Computed values

compound  symmetry  method  remark  HSE06 ionization potential [eV]  HSE06 electron affinity of the most stable surface [eV]
(311)-oriented PbTi₂O₆ surface  Pbcn  HSE06, as a correction to r²SCAN+rVV10  about 0.6 eV less on a face of like energy  8.55  5.20
(001)-oriented Cs₅AsSe₄ surface  P2₁  HSE06, as a correction to r²SCAN+rVV10  -  3.03  0.61